Calculated properties

With DFT-PBEsol, we obtain for NaCl (+0.75% (001) biaxial strain) a density of 2.197 g/cm^3, an average nearest-neighbor distance ⟨dNN⟩ of 2.786 Å, a shortest Cl–neighbor distance in the first coordination shell of 2.786 Å, a longest Cl bond length in the first coordination shell of 2.815 Å and an out-of-plane strain ε⊥ for the (001) orientation of -0.299 %. In experiments on unstrained NaCl (halite, Fm-3m), the density is 2.16 g/cm³ (298 K).